crystal & space group & system & method & remark & result \\
\hline
PtRh3 & #25 & with the lattice vectors of PtAu3 & r2SCAN & doubtful & bulk resistivity at room temperature 78.3 μΩ cm \\
hafnium(IV) nitride & #12 & - & PBEsol & - & E − E(I-43d) -16.88 meV/atom \\
BaSbBiO6 & #149 & - & PET-MAD-S 1.6+D3(BJ) (machine-learned potential) & - & elastic tensor component C44 32.44 GPa; isotropic Poisson ratio (VRH) 0.319; longitudinal acoustic velocity (polycrystalline average) 4.648 km s⁻¹; transverse acoustic velocity v_T in polycrystalline form 2.399 km s⁻¹; Debye temperature Θ_D from the average sound velocity 314.1 K \\
LaIrAl6 & #123 & - & PBEsol & - & frequency of the lowest Γ-point optical mode (negative values denote imaginary frequencies) 75.16 1/cm; basal-plane resistivity due to electron-phonon scattering at room temperature 16.04 μΩ cm; c-axis ρ_e-ph at room temperature 25.27 μΩ cm; λ_ep 0.326; mean free path l_e of conduction electrons at room temperature 10.11 nm \\
CaMgSbCl & #166 & with the lattice vectors of CaMgAsCl & rVV10 & without LO-TO splitting & ω_max(Γ) 287 1/cm \\
CdRuPdIn & #216 & - & r2SCAN & - & average DOS within approximately ±0.2 eV of the Fermi level 0.432 states/eV per atom; mean carrier speed at the Fermi energy 5.190 10⁵ m/s \\
WNi3Pt & Cm & - & r2SCAN & - & computed VBM–CBM gap 0.00 eV \\
Ba4Y3LuO10 & #8 & -1% equibiaxial strain in (010) & PBEsol & - & frequency of the lowest Γ-point optical mode (negative values denote imaginary frequencies) 65.03 1/cm; ε_∞ (isotropic average) 4.093; polarization-averaged long-wavelength refractive index 2.023 \\